Calculated properties

| crystal | symmetry | theory | result |
|---|---|---|---|
| CsTm2Cu3Se5 | Cmcm | r2SCAN | Cs-site Vzz 8.49 ×10²¹ V/m²; EFG asymmetry (Cs) 0.53; size of the Cs NMR quadrupolar coupling CQ 0.704 MHz; highest pure quadrupole resonance frequency of cesium 0.146 MHz |
| TcRb₂I₄Br₂ | C2/m | r²SCAN+rVV10 | Rb-site Vzz 0.58 ×10²¹ V/m²; EFG asymmetry (Rb) 0.29; size of the Rb NMR quadrupolar coupling CQ 1.88 MHz; highest pure quadrupole resonance frequency of rubidium 0.955 MHz; Tc-site Vzz -2.35 ×10²¹ V/m²; EFG asymmetry (Tc) 0.45 |
| NpRbBr₆ | C2/m | r²SCAN+rVV10 | Rb-site Vzz -0.49 ×10²¹ V/m²; EFG asymmetry (Rb) 0.60; size of the Rb NMR quadrupolar coupling CQ 1.58 MHz; highest pure quadrupole resonance frequency of rubidium 0.837 MHz |
| TaLi₄O₅ | I4/m | r2SCAN | Li-site Vzz -0.09 ×10²¹ V/m²; EFG asymmetry (Li) 0.46; size of the Li NMR quadrupolar coupling CQ 0.088 MHz; highest pure quadrupole resonance frequency of lithium 0.046 MHz; Ta-site Vzz 32.6 ×10²¹ V/m²; EFG asymmetry (Ta) 0.00 |
| CrF₅ | Pbcm | r²SCAN+U+rVV10 | Cr-site Vzz 4.88 ×10²¹ V/m²; EFG asymmetry (Cr) 0.38; size of the Cr NMR quadrupolar coupling CQ 17.7 MHz; highest pure quadrupole resonance frequency of chromium 9.05 MHz |
| HfZrRh4Zn2 | P4/mmm | r2SCAN | Zr-site Vzz 0.28 ×10²¹ V/m²; EFG asymmetry (Zr) 0.00; size of the Zr NMR quadrupolar coupling CQ 1.18 MHz; highest pure quadrupole resonance frequency of zirconium 0.355 MHz; Rh-site Vzz 0.41 ×10²¹ V/m²; EFG asymmetry (Rh) 0.55 |
| SrLi₂GeO₄ | P3₁21 | r2SCAN | Li-site Vzz -0.141 ×10²¹ V/m²; EFG asymmetry (Li) 0.48; size of the Li NMR quadrupolar coupling CQ 0.136 MHz; highest pure quadrupole resonance frequency of lithium 0.071 MHz; Sr-site Vzz 6.23 ×10²¹ V/m²; EFG asymmetry (Sr) 0.96 |
| InAg₂PtLa₄ | R-3m | r2SCAN | Ag-site Vzz 0.43 ×10²¹ V/m²; EFG asymmetry (Ag) 0.00; In-site Vzz -7.21 ×10²¹ V/m²; EFG asymmetry (In) 0.00; size of the In NMR quadrupolar coupling CQ 135 MHz; highest pure quadrupole resonance frequency of indium 22.4 MHz |